First-principles data

monoclinic ZrO2 (P21/c), F on O's site next to Sr on Zr's site, charge 0, spin 1/2, on the O site with 3 Zr at a mean 2.09 Å, about C1 symmetry, nucleus: Zr with 7 O at 2.05 to 2.25 Å, 3.12 Å from the atom with the most spin; DD-PBE0 on HSE06 geometries (remark: this charge is never the stable one; the isotropic part is numerically unsure by about 3 MHz; the isotropic part lacks core polarization); ⁹¹Zr Fermi contact term A_iso: 4.01 MHz
HZO (Pc, #7), tungsten–carbon complex (W_{Hf}–C_{O}), polar orthorhombic phase, Hf and Zr in alternate (001) planes, charge +1, spin 1/2, on the O site with 2 Hf and 1 Zr at a mean 2.11 Å, about C1 symmetry, nucleus: Zr with 6 O at 2.03 to 2.26 Å and 1 C at 2.36 Å, 2.36 Å from the atom with the most spin; DD-PBE0 on HSE06 geometries (remark: hardly checked against measurements for such a metal; this charge is never the stable one; the isotropic part is numerically unsure by about 3 MHz; the isotropic part lacks core polarization); ⁹¹Zr Fermi contact term A_iso: 3.66 MHz